Computed values

SOGGA11 run on NbY₃O₇ (C222₁), neutral Nb monovacancy, supercell of 44 atoms (remark: doubtful) finished: net μ_spin per cell = 0.996 μ_B, largest atomic spin magnetic moment = 0.768 μ_B
r²SCAN run on weberite Ca₂Sb₂O₇, Ir dopant on a Sb site (site 1 of 2), 1/8 substitution finished: net μ_spin per cell = 2 μ_B